DFT results

formula; space group; case; theory; remark; electron-phonon coupling constant λ; electrons' mean free path at 300 K [nm]
W3Mo; Immm; -; GGA-PBEsol; -; 0.297; 16.49
Mo3Nb; Cmcm; constrained to the Ta3Nb lattice; r²SCAN; -; 0.294; 14.29
W2NbC2Si; Cm; -; GGA-PBEsol; doubtful; 1.155; 1.379
ScSi; Pnma; -; GGA-PBEsol; -; 0.208; 9.511
Mo2NiRh; Cmmm; -; r²SCAN; -; 0.541; 5.732
Zr6GaSi; Pm-3; -; r²SCAN; doubtful; 1.081; 1.264
ZrVNb2N4; Pmm2; on the lattice of ZrTaNb2N4; r²SCAN; -; 0.734; 2.147
ScPdZn; Cmcm; -; GGA-PBEsol; -; 0.337; 7.955
VW; Pm-3m; -; GGA-PBEsol; -; 0.417; 10.67
CaLaAu2; Fm-3m; -; GGA-PBEsol; -; 0.499; 5.305
ScSi2; Cmcm; -; r²SCAN; -; 0.441; 7.821
NbWMo4; Cmm2; -; r²SCAN; -; 0.316; 14.53
BaPtP2; P2/m; -; r²SCAN; doubtful; 0.170; 15.43
Ti4CN3; Pmmm; -; r²SCAN; -; 0.599; 4.714
La3ScO; Pm-3m; -; r²SCAN; -; 0.476; 4.627
HfB; Cmcm; -; r²SCAN; -; 0.363; 6.929